Computed values

Formula; Case; Theory; Remark; Number of free electrons per dopant
Ti-doped β-Ga2O3 (C2/m, 8.33% of Ga sites substituted, 3.2×10²¹ cm⁻³); periodic array of neutral dopants, site beside 6 O, at the undoped r2SCAN lattice, no spin-orbit coupling; r2SCAN meta-GGA; "not checked against measurements; one dopant per cell can't show mixed charge states; dopant states pin the Fermi level, so the carrier count is an estimate"; 0.03